Computed values

[PBEsol] Sc3Ir2Ga4 in C2/m, (100) surface, 8.5 Å film: WF = 4.14 eV
[EV93] Co₃Pt₄Ni (100) surface in #139, slab thickness = 9.4 Å: WF = 4.42 eV
[SOGGA] PtNiCu₆ (010) surface in #12, slab thickness = 7.3 Å: WF = 4.83 eV
[PBEsol] Ba₂SrCa (110) surface in #99, slab thickness = 6.8 Å: WF = 2.46 eV
[PBEsol] Au₂GeBi₂ (110) surface in #2, slab thickness = 7.7 Å: WF = 4.01 eV
[HSE06] VCo₃Ga₂ (110) surface in #123, slab thickness = 7.6 Å: WF = 4.63 eV
[PBEsol] LaSn, thin film exposing the (001) face, slab thickness of about 13 Å: WF = 3.21 eV
[PBEsol+D3] CaAu₂Si₂, thin film exposing the (100) face, slab thickness of about 11 Å: WF = 4.32 eV
[HSE06] TiNb4 in C2/m, (100) surface, 13.4 Å film: WF = 3.55 eV
[HSE06] Zr₃Ni₂Si₄ (110) surface in #12, slab thickness = 10.8 Å: WF = 3.66 eV
[HSE06] CaLaZnIn (110) surface in #216, slab thickness = 10.7 Å: WF = 3.36 eV
[PBEsol] BaMnCoP₂, thin film exposing the (100) face, slab thickness of about 8 Å: WF = 3.73 eV
[HSE06] Y₃NiGa₃Sn₂ (101̄0) surface in #189, slab thickness = 12.4 Å: WF = 3.45 eV
[LDA] Ru₄NiSi₅ (100) surface in #12, slab thickness = 11.7 Å: WF = 5.09 eV
[r2SCAN] Ag₅Ga₄ (110) surface in #139, slab thickness = 14.0 Å: WF = 4.36 eV
[r2SCAN] FePdNi (100) surface in #107, slab thickness = 6.5 Å: WF = 4.18 eV
[BLYP] SrPdP in P-6m2, (11-20) surface, 10.2 Å film: WF = 2.84 eV
[HSE06] La2Ni in C2/m, (110) surface, 14.0 Å film (remark: doubtful: the cells may differ in a second way, such as a distortion that only some of them made, so their differences needn't come from the stated change): WF = 2.80 eV
[HSE06] Ba₃Pd₂Cu₂ (010) surface in #12, slab thickness = 8.7 Å: WF = 2.42 eV
[HSE12s] YCo₂AlC (100) surface in #63, slab thickness = 7.6 Å: WF = 4.12 eV
[r2SCAN] BaSrPd₂P₂ (112̄0) surface in #164, slab thickness = 6.2 Å: WF = 3.00 eV
[PBEsol] AuCu₄ (010) surface in #71, slab thickness = 3.5 Å: WF = 4.63 eV
[PBEsol] Cr₈N (100) surface in #136, slab thickness = 12.4 Å: WF = 4.98 eV
[r2SCAN+rVV10] NiAgCu₄Al₂ (112̄0) surface in #160, slab thickness = 6.2 Å: WF = 4.76 eV
[PBEsol] Ti₄TaRu₃Cu₂ (112̄0) surface in #160, slab thickness = 4.3 Å: WF = 4.20 eV
[BEEF-vdW] Y₂CuAl₃ (112̄0) surface in #156, slab thickness = 8.9 Å: WF = 4.05 eV
[PBEsol+D3(BJ)] AsSeCl, Vac(As)× center in a sheet, cell size N_atoms = 36 (remark: doubtful): WF = 5.64 eV
[r2SCAN+D3(BJ)-ATM+SOC] TiNbMo (112̄0) surface in #156, slab thickness = 6.7 Å: WF = 4.57 eV
[HSEsol] Ag2In3 in C2/m, (100) surface, 9.0 Å film: WF = 4.29 eV
[PBEsol] Mn₂Fe₄Co (112̄0) surface in #160, slab thickness = 6.1 Å (remark: doubtful): WF = 4.17 eV
[r2SCAN] YIr₂GaSi (100) surface in #129, slab thickness = 10.2 Å: WF = 4.19 eV
[r2SCAN] YbPdZn, (001) film, about 8 Å thick: WF = 2.73 eV